HSE06+D3 predicts that BaScO₂F in P4/mmm has a formation energy of -3.67 eV/atom.